{"formula": "WNi₅Al₄", "sg": "P4/mmm, #123", "case": "+3% biaxial strain in (001), no Poisson relaxation", "xc": "hybrid DFT (HSE06)", "density of states within about 0.2 eV of the Fermi level [states/eV per atom]": 0.440, "energy relative to the unstrained cell [meV/atom]": 25.58, "mean in-plane stress, positive in tension [GPa]": 10.66}
{"formula": "Ti₄PbSn", "sg": "P-6m2, #187", "xc": "LAK", "density of states within about 0.2 eV of the Fermi level [states/eV per atom]": 0.527}
{"formula": "TiPt₃", "sg": "Pmmn, #59", "case": "lattice fixed to that of TiAu₃", "xc": "revTPSS", "remark": "doubtful: the average over energy may be far from the value at the Fermi level itself, and can even change the other way", "density of states within about 0.2 eV of the Fermi level [states/eV per atom]": 0.539}
{"formula": "HfSe", "sg": "P6₃/mmc, #194", "xc": "DFT (r2SCAN)", "density of states within about 0.2 eV of the Fermi level [states/eV per atom]": 0.302, "shear modulus (Hill average) [GPa]": 88.09, "Young's modulus (Hill average) [GPa]": 217.5, "elastic constant C11 [GPa]": 211.9, "elastic constant C12 [GPa]": 94.10, "elastic constant C13 [GPa]": 90.14}
{"formula": "Mo₂Al₃", "sg": "I4/mmm, #139", "case": "1.5 GPa", "xc": "DFT (LDA)", "density of states within about 0.2 eV of the Fermi level [states/eV per atom]": 0.527}
{"formula": "diindium monoxide", "sg": "P-3m1, #164", "xc": "hybrid DFT (HSE06)", "density of states within about 0.2 eV of the Fermi level [states/eV per atom]": 0.145}
{"formula": "Hf₂TaS₅Te", "sg": "P3m1, #156", "xc": "rMS-RPBEl", "density of states within about 0.2 eV of the Fermi level [states/eV per atom]": 0.347}
{"formula": "PtPdGeSi", "sg": "Pm, #6", "case": "ε_[001] = -2%, uniaxial", "xc": "AM05", "density of states within about 0.2 eV of the Fermi level [states/eV per atom]": 0.247}